Computed values

According to HISS, Mo<sub>5</sub>NbTi<sub>2</sub> (I4/mmm, no. 139) has an average DOS within approximately ±0.2 eV of the Fermi level of 0.989 states/eV per atom.